Computed values

At the HSE06 level, oxygen vacancy (V_O) close to the interface between amorphous La₂O₃ and amorphous SiO₂ (distance to interface 2 = 5.8 Å, in a-SiO₂, Si coordination number 2) (remark: one site in one model; a metastable level; this method missed its lab check) shows an Et − Ev (+1/0), a-La₂O₃ of 1.31 eV, a thermodynamic transition level (+1/0), energy below the conduction band minimum of amorphous La₂O₃ of 3.42 eV, an Et − Ev (+1/0), a-SiO₂ of 3.52 eV and a thermodynamic transition level (+1/0), energy below the conduction band minimum of amorphous SiO₂ of 3.95 eV.